Simulation summary

Within r2SCAN meta-GGA, Pb₃U [Pm-3m] is found to have a net spin moment of 0.00 μB/atom. Within GGA-PBEsol, BaPdAs [P213] is found to have a net spin moment of 0.00 μB/atom.